First-principles data

MACE-MPA-0 (machine-learned potential) predicts that CsZnI3 [C2/m] has a GH of 2.02 GPa, an isotropic Young's modulus in the Voigt–Reuss–Hill (VRH) scheme of 5.30 GPa, a Poisson's ratio (Hill) of 0.313, a polycrystalline longitudinal sound velocity of 1.376 km s⁻¹, a speed of sound (shear waves, polycrystal) of 0.718 km s⁻¹ and an elastic Debye temperature θD of 65.31 K.
HSE06+D3(BJ) predicts that a neutral Te vacancy in Hf3S4Te2 [P-3m1] (36-atom cell) has a density of states within about 0.4 eV of the Fermi energy of 0.177 states/eV per atom.
r²SCAN gives a (10-10)-oriented RuRh2Ga3 surface [P-3m1] (3.7 Å film) a work function Φ of 4.79 eV.
r2SCAN+SOC gives a Cd substitutional on Zn in BaZn3P3 [Pm-3n] (1 in 12) (remark: doubtful: it includes the strain energy of another functional's geometry) a substitution energy of 0.61 eV.
PET-OMat-S (machine-learned potential) predicts that CoTi2Ge2 [P4/mbm] has a K0 of 146 GPa.
r²SCAN gives a neutral vacancy on the In sublattice in Ag2In2GeO6 [C2/m] (33-atom cell) (remark: doubtful: the moment doesn't fit the electron count, so bands are partly filled on this k-mesh) a calculated largest eigenvalue gap in the neighborhood of the Fermi level of 1.347 eV and a calculated occupied-unoccupied gap of 0.000 eV.
LDA gives a (101)-oriented RhSn4 surface [P4/nbm] (8.5 Å film) (remark: doubtful: it includes the strain energy of another functional's geometry) an E_surf of 0.85 J/m2.
r²SCAN gives a neutral Li vacancy in Li3BaTa4O12 [Im-3] (40-atom cell, from the pure elements) an energy of formation of 1.58 eV.
HSE06 gives a Cu substitutional on Ag in MgIrAgIn [F-43m] (1 in 8) a density of states within about 0.4 eV of the Fermi energy of 0.329 states/eV per atom.
HSE06 predicts that Y3Sb2S [P-3m1] (remark: doubtful: it includes the strain energy of another functional's geometry) has a ΔEf of -1.64 eV atom⁻¹.
HSE06+D3(BJ) gives an ultrathin sheet of ordered W0.4Mo0.6S1.8Se0.2 [Cm] (1 layer) (remark: doubtful) an EA of 3.94 eV.
r2SCAN+rVV10 predicts that ScNi9Ge2 [P4/mmm] has a density of states within about 0.4 eV of the Fermi energy of 0.744 states/eV per atom.